With r²SCAN, we obtain for NaAgAu₂Hf₂O₆ (space group C2/m) a crystallographic density Dx of 9.25 g/cm³, an energy relative to the most stable decomposition products of 54 meV per atom and an E_coh of 5.54 eV per atom.
Calculations on HfNiCu2 (space group Pmmn) with r²SCAN yield a crystallographic density Dx of 11.25 g/cm³, an energy relative to the most stable decomposition products of 33 meV per atom, an E_coh of 4.96 eV per atom and a N(EF) of 0.49 per eV per atom.
With r²SCAN, we obtain for Pd₁₁Ag₂₄Te (space group Cm) a crystallographic density Dx of 10.76 g/cm³, an energy relative to the most stable decomposition products of 26 meV per atom and a N(EF) of 0.28 per eV per atom.
With r²SCAN, we obtain for CrHf₂N₄ (space group P6₃/mmc) a crystallographic density Dx of 9.59 g/cm³, an energy relative to the most stable decomposition products of 115 meV per atom, an E_coh of 6.43 eV per atom and a N(EF) of 0.20 per eV per atom.
Calculations on Ba₂Sr₃NiCu₄ (space group Cmcm) with r²SCAN yield a crystallographic density Dx of 4.81 g/cm³, an energy relative to the most stable decomposition products of 69 meV per atom, an E_coh of 2.96 eV per atom and a N(EF) of 0.63 per eV per atom.
Calculations on V3S (space group I-42m) with r²SCAN yield a crystallographic density Dx of 6.15 g/cm³, an energy relative to the most stable decomposition products of 43 meV per atom, an E_coh of 4.86 eV per atom and a N(EF) of 0.76 per eV per atom.
With r²SCAN, we obtain for Bi₂Mg₄O₉ (space group P3̄c1) a crystallographic density Dx of 6.35 g/cm³, an energy relative to the most stable decomposition products of -8 meV per atom and an E_coh of 4.50 eV per atom.
With r²SCAN, we obtain for layered perovskite K₂SrTa₂O₇ a crystallographic density Dx of 6.16 g/cm³, an energy relative to the most stable decomposition products of -44 meV per atom and an E_coh of 6.28 eV per atom.
With r²SCAN, we obtain for MnFe5Ge3 (space group P-31m) a crystallographic density Dx of 8.10 g/cm³, an energy relative to the most stable decomposition products of 106 meV per atom, an E_coh of 4.23 eV per atom and a N(EF) of 0.60 per eV per atom.
With r²SCAN, we obtain for Ir₂Ga₂Ge (space group Pbcn) a crystallographic density Dx of 12.82 g/cm³, an energy relative to the most stable decomposition products of 5 meV per atom, an E_coh of 5.22 eV per atom and a N(EF) of 0.04 per eV per atom.
With r2SCAN+D4, we obtain for Si₃SbAs₂ (space group C2/m) a crystallographic density Dx of 3.97 g/cm³ and an energy relative to the most stable decomposition products of 53 meV per atom.
With r²SCAN, we obtain for Hf3GaC2 (space group P63/mmc) a crystallographic density Dx of 11.63 g/cm³, an energy relative to the most stable decomposition products of 8 meV per atom, an E_coh of 7.14 eV per atom and a N(EF) of 0.20 per eV per atom.
With r2SCAN+rVV10, we obtain for Ba2MnPd2 (space group P-3m1) a crystallographic density Dx of 5.55 g/cm³, an energy relative to the most stable decomposition products of 53 meV per atom, an E_coh of 3.78 eV per atom and a N(EF) of 0.38 per eV per atom.
With r²SCAN, we obtain for Ba₂Pa₂O₇ (space group Fd3̄m) a crystallographic density Dx of 7.22 g/cm³, an energy relative to the most stable decomposition products of 48 meV per atom and an E_coh of 6.98 eV per atom.
Calculations on Ni₂AsP (space group P2₁/c) with r²SCAN yield a crystallographic density Dx of 6.93 g/cm³, an energy relative to the most stable decomposition products of 51 meV per atom, an E_coh of 4.26 eV per atom and a N(EF) of 0.33 per eV per atom.
Calculations on ScTi₄N₄ (space group P3̄m1) with r²SCAN yield a crystallographic density Dx of 5.00 g/cm³, an energy relative to the most stable decomposition products of 9 meV per atom, an E_coh of 6.51 eV per atom and a N(EF) of 0.38 per eV per atom.
Calculations on Nb₄SiS₄ (space group I4/mcm) with r²SCAN yield a crystallographic density Dx of 3.48 g/cm³, an energy relative to the most stable decomposition products of 108 meV per atom, an E_coh of 5.76 eV per atom and a N(EF) of 0.07 per eV per atom.
Calculations on K₂BaTe₂ (space group P2₁2₁2₁) with rev-vdW-DF2 yield a crystallographic density Dx of 3.32 g/cm³ and an energy relative to the most stable decomposition products of 128 meV per atom.
With r²SCAN, we obtain for TaVO5 (space group Pnma) a crystallographic density Dx of 4.50 g/cm³, an energy relative to the most stable decomposition products of -37 meV per atom and an E_coh of 6.67 eV per atom.
With r²SCAN, we obtain for Ga₂P₃N₇ (space group P2₁2₁2) a crystallographic density Dx of 4.33 g/cm³ and an E_coh of 4.48 eV per atom.
With r²SCAN, we obtain for CsB₄O₆ (space group P2₁/c) a crystallographic density Dx of 2.97 g/cm³, an energy relative to the most stable decomposition products of 101 meV per atom and an E_coh of 6.28 eV per atom.
With r²SCAN, we obtain for NaMgSbO4 (space group Pnma) a crystallographic density Dx of 4.84 g/cm³ and an E_coh of 4.45 eV per atom.
Calculations on TlSi₃As₃ (space group P6₃/m) with r2SCAN+rVV10 yield a crystallographic density Dx of 4.81 g/cm³, an energy relative to the most stable decomposition products of 72 meV per atom and an E_coh of 3.74 eV per atom.
Calculations on Zr₈P₃S₉ (space group R3̄m) with r2SCAN+rVV10 yield a crystallographic density Dx of 4.41 g/cm³, an E_coh of 6.01 eV per atom and a N(EF) of 0.473 per eV per atom.
Calculations on TeO3 (space group R-3c) with r²SCAN yield a crystallographic density Dx of 6.32 g/cm³, an energy relative to the most stable decomposition products of -52 meV per atom and an E_coh of 3.63 eV per atom. As measured, it has a density of 5.07 g/cm³.
Calculations on Au₃InSn (space group Pmmn) with r²SCAN yield a crystallographic density Dx of 12.88 g/cm³, an energy relative to the most stable decomposition products of 26 meV per atom, an E_coh of 3.33 eV per atom and a N(EF) of 0.37 per eV per atom.
With r2SCAN+U, we obtain for CaCrO₃ (space group Pnma) a crystallographic density Dx of 4.44 g/cm³ and an energy relative to the most stable decomposition products of 47 meV per atom.
With r²SCAN, we obtain for Cu₃HfS₄ (space group Amm2) a crystallographic density Dx of 5.77 g/cm³, an energy relative to the most stable decomposition products of 43 meV per atom, an E_coh of 4.54 eV per atom and a N(EF) of 0.50 per eV per atom.
With r2SCAN+rVV10, we obtain for VOF₃ (space group Cmc2₁) a crystallographic density Dx of 3.43 g/cm³ and an E_coh of 4.97 eV per atom. As measured, VOF3 (phase not stated) has a density of 2.459 g/cm³ (293 K, pycnometry).
With r²SCAN, we obtain for In3Si23 (space group Pm-3n) a crystallographic density Dx of 3.11 g/cm³, an energy relative to the most stable decomposition products of 126 meV per atom, an E_coh of 4.28 eV per atom and a N(EF) of 0.21 per eV per atom.
With r²SCAN, we obtain for Ba₂SrTi₂O₇ (space group P4/nmm) a crystallographic density Dx of 5.72 g/cm³, an energy relative to the most stable decomposition products of 7 meV per atom and an E_coh of 6.28 eV per atom.
Calculations on Th7Co4Ge2Si7 (space group Cmmm) with r²SCAN yield a crystallographic density Dx of 8.51 g/cm³, an energy relative to the most stable decomposition products of 54 meV per atom, an E_coh of 5.77 eV per atom and a N(EF) of 0.35 per eV per atom.